{"compound": "Mo", "space_group": "Im-3m", "system": "constant hydrostatic P = −2 GPa, tension ∥ [100], other σij relaxed, σ and ε referenced to the state under P alone", "method": "r2SCAN", "minimum Mo–Mo distance at maximum stress among atoms that are neighbors in the unstrained crystal [Å]": 2.8, "maximum Mo-Mo distance at maximum stress among pairs that are neighbors at zero strain [Å]": 3.55}
{"compound": "twin boundary in MoP (WC-type, twin plane (10-14))", "method": "r2SCAN", "remark": "a lower structure may exist", "minimum Mo-Mo distance [Å]": 2.77, "nearest-neighbor Mo-P distance (shortest) [Å]": 2.37, "minimum P-P distance [Å]": 2.66}